Computed values

Within DD-r2SCANH with spin-orbit coupling, Ga2BaB2O7 (Cmcm) is found to have an offset of the lowest direct gap above the band gap computed with DD-r²SCANH of 0.02 eV.

Interstitial C in Ga2SiSe (I-42d) was studied in the study of a defect in HSE06 (with r2SCAN's lattice and size correction), where its donor ionisation energy EC − ED calculated with HSE06 equals 0.83 eV, its HSE06 acceptor ionisation energy of the defect, measured from the top of the valence band equals 1.08 eV and its HSE06 ionization energy of the deepest defect level, measured from the nearer band edge equals 0.83 eV.